Calculated properties

Task: estimate the LAK on r2SCAN geometries result for a Zn atom (bonded to 4 O; 3.54 Å from the defect) at an O vacancy (charge 0; the missing O was bonded to 4 Zn; nearest metals Zn at 1.6 Å, Zn at 1.8 Å, Zn at 1.9 Å, Zn at 2.6 Å and Ga at 3.5 Å) in amorphous In-Ga-Zn oxide (In:Ga:Zn = 1:3:6) (remark: such values missed their lab check; a learned potential made the glass).
Answer: ⁶⁷Zn quadrupolar coupling constant C_Q 19.2 MHz

Q: What does HSE06 on r2SCAN geometries give for a Zn atom (neighbours O at 1.96, 1.97 and 2.04 Å; H at 1.59 Å; nearest metal Zn at 3.02 Å; 1.59 Å from the defect) at interstitial H (charge -1; as H on metal; nearest metals Zn at 1.6 Å, Ga at 2.2 Å, Ga at 2.6 Å, Ga at 3.0 Å and Zn at 3.1 Å) in amorphous indium gallium zinc oxide with an atomic ratio of In:Ga:Zn = 1:1:4 (remark: such values missed their lab check; a learned potential made the glass; usually not the lowest form at this charge; includes a lasting rearrangement of the glass)?
A: The ⁶⁷Zn quadrupolar coupling constant C_Q is -20.8 MHz and the electric-field-gradient (EFG) asymmetry η is 0.28.

Q: What does r²SCAN give for a Zn atom (bonded to 4 O at 1.93 to 2.14 Å) in a-Ga-Zn-O (cation ratio Ga:Zn = 1:5) (melt-quench model no. 5, without defects) (remark: such values missed their lab check; a learned potential made the glass)?
A: The ⁶⁷Zn quadrupolar coupling constant C_Q is 21.7 MHz and the electric-field-gradient (EFG) asymmetry η is 0.83.

Q: What does HSE06 on r2SCAN geometries give for a Zn atom (bonded to 4 O at 1.93 to 1.99 Å) in amorphous In-Ga-Zn oxide (In:Ga:Zn = 1:1:2) (defect-free, quenched sample 7) (remark: such values missed their lab check; a learned potential made the glass)?
A: The ⁶⁷Zn quadrupolar coupling constant C_Q is 30.1 MHz.